RuAuCd2In2 (P4/mmm); HSE06 hybrid DFT; E$_{form}$ 0.02 eV per atom
Sr3V2O8 (C2); DFT (PBEsol); E$_{form}$ -2.96 eV per atom
CaO$_{3}$Zr (No. 38); r2SCAN meta-GGA; E$_{form}$ -3.50 eV per atom [measured: CaO3Zr (Pnma): formation enthalpy -1766.9 kJ/mol (298 K)]
AgAuBi$_{8}$ (No. 21); r2SCAN meta-GGA; E$_{form}$ 0.11 eV per atom
CsHg$_{2}$P (No. 141); r2SCAN meta-GGA; E$_{form}$ 0.08 eV per atom
AlGaNi$_{12}$Ta$_{2}$ (No. 139); PET-OMat-S (machine-learned potential); E$_{form}$ -0.39 eV per atom
CoCuF$_{6}$Rh (No. 149); DFT (PBEsol); E$_{form}$ -1.36 eV per atom
BMg$_{2}$N$_{3}$Zn (No. 194); PET-OMAD-S (machine-learned potential); E$_{form}$ -0.77 eV per atom
S$_{2}$SeSn$_{2}$Zn (No. 36); MACE-MPA-0 (machine-learned potential); E$_{form}$ -0.46 eV per atom
Ru3CoCu6Al2 (Cm); SevenNet-0 (machine-learned potential) (remark: doubtful: it relaxed to a cell whose proportions differ from the given one's by over 8%); E$_{form}$ -0.03 eV per atom
TiWCo5CuAl4 (Pmmm); r2SCAN meta-GGA (remark: doubtful: it includes the strain energy of another functional's geometry); E$_{form}$ -0.33 eV per atom
AsNa$_{2}$S$_{2}$ScSe$_{2}$ (No. 10); optPBE-vdW; E$_{form}$ -1.18 eV per atom
BCo$_{2}$ (No. 70); OFR2 (remark: doubtful: it includes the strain energy of another functional's geometry); E$_{form}$ -0.26 eV per atom
orthorhombic GeS (Pnma); r²SCAN+rVV10; E$_{form}$ -0.33 eV per atom [measured: formation enthalpy -69 kJ/mol, or -0.358 eV/atom (orthorhombic)]
AgHfTi (No. 107); MACE-MPA-0 (machine-learned potential); E$_{form}$ -0.07 eV per atom
Hg2SnGeSb3P (P1); r2SCAN meta-GGA; E$_{form}$ 0.05 eV per atom
MgCdGe2O4 (Pmm2); DFT (PBEsol); E$_{form}$ -1.36 eV per atom
C$_{2}$SSbZr$_{4}$ (No. 187); r2SCAN meta-GGA; E$_{form}$ -1.27 eV per atom
Ba$_{4}$CdLi$_{3}$Pd$_{4}$Zn$_{4}$ (No. 160); BEEF-vdW; E$_{form}$ -0.43 eV per atom
Cu$_{7}$In (No. 225); rVV10 (remark: doubtful: it includes the strain energy of another functional's geometry); E$_{form}$ 0.08 eV per atom
LaY5Sb6 (C2/m); PET-OMat-S (machine-learned potential); E$_{form}$ -1.18 eV per atom
C$_{4}$Nb$_{2}$SiTi (No. 156); r2SCAN meta-GGA; E$_{form}$ -0.14 eV per atom
Bi$_{4}$GeSe$_{3}$ (No. 13); DFT (PBEsol); E$_{form}$ -0.13 eV per atom
Li$_{3}$PSe$_{4}$ (No. 31); AM05; E$_{form}$ -0.76 eV per atom
AlCHf$_{4}$N$_{4}$ (No. 107); MACE-MPA-0 (machine-learned potential); E$_{form}$ -1.47 eV per atom
Al$_{4}$GaN$_{2}$P$_{3}$ (No. 160); BEEF-vdW; E$_{form}$ -0.53 eV per atom
Ag2S3 (R-3m); HSE06+D3(BJ); E$_{form}$ 0.23 eV per atom
Sn2Hg3Se2Te3 (C2/m); DFT-LDA (remark: doubtful: it includes the strain energy of another functional's geometry); E$_{form}$ -0.23 eV per atom
AsLiNa$_{2}$Se$_{4}$ (No. 82); r2SCAN meta-GGA; E$_{form}$ -0.84 eV per atom
AlRh$_{4}$Sc$_{2}$Zn (No. 123); rev-vdW-DF2; E$_{form}$ -0.96 eV per atom
Cs2RbTaS2Se2 (Cmm2); PET-OMat-S (machine-learned potential); E$_{form}$ -1.23 eV per atom
Ag$_{2}$CdSSe$_{3}$Si (No. 8); HSE06 hybrid DFT (remark: doubtful: it includes the strain energy of another functional's geometry); E$_{form}$ -0.48 eV per atom